DFT results

| Formula | Space group | System | Method | Remark | Result |
|---|---|---|---|---|---|
| amorphous gallium-zinc oxide (5:1 Ga:Zn) | - | O atom (neighbours Ga at 1.81 Å (which has 4 O), Ga at 1.93 Å (5 O), Zn at 1.97 Å (4 O); 2.85 Å from the defect) at an O vacancy (charge +2; the missing O was bonded to 2 Ga and 1 Zn; nearest metals Ga at 1.6 Å, Ga at 2.4 Å, Zn at 2.8 Å, Ga at 3.4 Å and Ga at 3.6 Å) | HSE06 ΔSCF on r²SCAN geometries | not checked against measurements; a learned potential made the glass; without the cell's charged background, about 0.2 eV higher per unit of positive charge | O 1s core-level shift (CLS) from the mean O binding energy in the pristine film -0.04 eV |
| HfZrO4 | Pc | C on O's site next to Y on Zr's site, polar orthorhombic phase, Hf and Zr in alternate (001) planes, charge +2, spin 1/2, on the O site with 2 Hf and 2 Zr at a mean 2.19 Å, about C1 symmetry | r²SCAN on HSE06 geometries | - | spin population summed over all C atoms 0.56 electrons; spin population summed over all Hf atoms 0.09 electrons; spin population summed over all O atoms 0.26 electrons; spin population summed over all Y atoms 0.00 electrons; spin population summed over all Zr atoms 0.09 electrons |
| zinc telluride (ZnTe) | - | Nb at the Zn position | DD-RSH-CAM | - | distance between Nb and its nearest neighbor Te in the +1 charge state 2.72 Å; displacement of Nb from the lattice site in charge state +1 0.09 Å; distance between Nb and its nearest neighbor Te in the 0 charge state 2.73 Å; displacement of Nb from the lattice site in charge state 0 0.21 Å; distance between Nb and its nearest neighbor Te in the -2 charge state 2.62 Å; displacement of Nb from the lattice site in charge state -2 0.83 Å |
| amorphous indium-zinc oxide (1:2 In:Zn) | - | O atom (bonded to 1 In and 3 Zn; 3.86 Å from the defect) at interstitial H (charge -1; as H on metal; nearest metals In at 1.8 Å, Zn at 1.9 Å, Zn at 2.1 Å, In at 2.9 Å and In at 2.9 Å) | r²SCAN | not checked against measurements; a learned potential made the glass; usually not the lowest form at this charge; without the cell's charged background, about 0.2 eV higher per unit of positive charge; with the core hole its sign may differ | initial-state oxygen 1s core-electron binding energy minus its mean value in the film without defects -0.04 eV; O 1s binding energy shift in the initial-state approximation, relative to the same atom without the defect 0.00 eV |
| bare TiO₂ anatase (101) surface | - | surface Ti atom (bonded to 6 O, and to O of the adsorbate; 1.4 Å below the adsorbate-free surface's top heavy atom) beside adsorbed atomic O, adsorbed at an areal density of 0.86/nm² | PBEsol ΔSCF on r²SCAN+rVV10 geometries | its calibration, in a metal, may not carry over; less sure for a transition metal in a compound | Ti 2p3/2 binding energy (referenced to the vacuum level of the adsorbate-free surface, calibrated to one measured line) 463.19 eV |
| polar orthorhombic (Pca21) ZrO₂ with N on 3.12% of the anion sites and compensating vacancies on 1.56% of the O sites | - | coherent with the polar phase's (001) plane at -2% biaxial strain, in its own energetically preferred orientation, Zr₃₂O₆₁N₂ simulation cell | r²SCAN | not checked against measurements | shortest pseudocubic lattice parameter 4.973 Å; intermediate pseudocubic lattice parameter 5.176 Å; max(apc, bpc, cpc) 5.305 Å |
| NH₂-, OH- and NH-terminated amorphous Si₂N₂O (1.7, 3.4 and 3.4 per nm², respectively) | - | Al atom (bonded to 3 Cl, and to O of the surface) of intact adsorbed AlCl3, adsorbed at an areal density of 0.85/nm² | r²SCAN ΔSCF on r²SCAN+rVV10 geometries | its lab check passed, but had no case like this; one small patch, and a learned potential made the glass; the surface is metastable, as it has a lower form; its calibration, in a metal, may not carry over; a bond of the surface opens | Al 2p3/2 binding energy (referenced to the vacuum level of the adsorbate-free surface, calibrated to one measured line) 79.03 eV |
| O at an interstitial site in amorphous Ga-Zn oxide (Ga:Zn = 1:2 at. ratio) | - | at a site where it rests at charge 0 as a peroxide ion, with O bonded to Zn at 1.97 Å, Ga at 2.21 Å, Zn at 2.24 Å, and O bonded to Zn at 1.93 Å, Zn at 2.00 Å | r²SCAN | a learned potential made the glass; not checked against measurements, and a related check on crystals missed; one site in one model; includes a lasting rearrangement of the glass | transition level ε(-2/0) measured from the VBM 0.27 eV |
| α-cristobalite SiO2(101) with 4.9 single silanols per nm² | - | band of the bend of OH bonded to Si (mixed with the Si-O stretch of OH bonded to Si; motion of the slab's own bonds; the lower in wavenumber of 2 such; 2 modes per cell) at the reacting site after the step O-SiMe3* + AlCl3 → O-AlCl2* + SiMe3Cl (earlier: SiMe3(NMe2) binds at O-H and loses NMe2 as HNMe2), 1.6 nm² cell | r²SCAN+rVV10 | such values missed their lab check in r2SCAN+rVV10; the product may have lower forms | min. harmonic freq. in the band 874 cm^-1; maximum harmonic wavenumber among the band's modes 881 cm^-1 |
| aluminum trifluoride (AlF₃) | - | lattice Al atom given an initial recoil energy, α-AlF₃, 6 F neighbours, 176-atom supercell at 0 K, PKA direction [1 -0.81 -0.19 0.09], 38° from the closest bond direction, impact parameter 1.0 Å with the F atom 3.4 Å ahead, single trajectory at E_PKA = 42.8 eV | RPBE on r²SCAN geometries | not checked against measurements | maximum potential energy along the trajectory relative to the perfect crystal 28.38 eV |
| hydroxylated β-Ga₂O₃(010) surface (5.8 terminal OH nm⁻², 5.8 bridging OH nm⁻²) | - | reaction O-Sn(tBu)(NMe2)2* + H2O → O-Sn(tBu)(NMe2)(OH)* + HNMe2 (co-reactant's ligand exchange; following O-H* + Sn(tBu)(NMe2)3 → O-Sn(tBu)(NMe2)2* + HNMe2; the grafted Sn is bonded to one O and one OH of the surface), slab model with a 1.37 nm² lateral cell | ωB97M-V//r²SCAN+rVV10 | not checked against measurements | precursor-state adsorption energy before reaction (negative = bound) -0.77 eV; energy of the separated products relative to the separated reactants 0.25 eV; E_rxn at the most stable site found (separated products vs. separated reactants) -0.46 eV; ΔE_rxn from the separated reactants to the adsorbed products, prior to desorption -0.08 eV; desorption energy of the volatile product 0.33 eV |
| 4H-carborundum | - | complex formed by Ti at the Si position and H at an interstitial site, Si_k site, net magnetic moment 0 μB when the charge is +1 and 1 μB when it is 0 | DD-r²SCAN | one charge is never the lowest (negative U); one vibration describes it poorly; from an extrapolated curve; such barriers missed their lab check, and real ones can be far lower | classical electron capture barrier at charge +1 from the configuration coordinate diagram 0.51 eV |
| amorphous indium-gallium oxide (1:2 In:Ga) | - | O atom (bonded to 1 In and 3 Ga; 2.82 Å from the defect) at an O vacancy (charge 0; the missing O was bonded to 2 In and 2 Ga; nearest metals In at 1.8 Å, Ga at 2.1 Å, Ga at 2.1 Å, In at 2.6 Å and Ga at 3.3 Å) | HSE06 on r²SCAN geometries | such values missed their lab check; a learned potential made the glass | oxygen-17 quadrupolar coupling C_Q -3.69 MHz |
| the gas-phase oxidative addition Ir(Me-amd)(CO) + H2O → IrH(Me-amd)(OH)(CO) | - | Me-amd: N,N'-dimethylacetamidinate | PBE0-D3(BJ)//ωB97X-D3(BJ) | the same calculation in ωB97M-V missed its lab check on transition metals' reaction enthalpies | ΔH_rxn at 298 K -120.5 kJ/mol |
| surface-fluorinated monoclinic HfO₂(-111) (F areal density 18.3 nm⁻²) | - | one impact of a neutral 50 eV Ne atom, normally incident, aimed 1.14 Å from F at height 1.0 Å and 1.30 Å from Hf at depth 0.5 Å, substrate temperature 0 K, depths relative to the highest substrate atom, negative above it | r²SCAN molecular dynamics | one trajectory, not a mean | slab kinetic energy at 20.3 fs 6.92 eV; slab kinetic energy at 24.2 fs 7.49 eV; slab kinetic energy at 27.7 fs 11.97 eV; slab kinetic energy at 57.9 fs 18.91 eV; slab kinetic energy at 155.1 fs 19.28 eV; slab kinetic energy at 286.7 fs 14.24 eV |
| aqueous oxidation of the Si-Ge bond of SiH2-Ge on an edge of a ten-atom cage cut from silicon and capped with H, as on a (100) face, with Si elsewhere (a cluster model of SiGe) by peracetic acid | - | +3 explicit H₂O, c(etchant) = 1 mol/L, stepwise oxidation, alternative to the most favorable path found | LC-ωPBE-D3(BJ)/SMD//B3LYP-D4 | this method missed its lab check; ωB97M-V's barriers for Ge and SiGe are far above those from measured etch rates | ΔG‡ at 25 °C (maximum rise in G from the reactants or any prior minimum) 139.3 kJ/mol |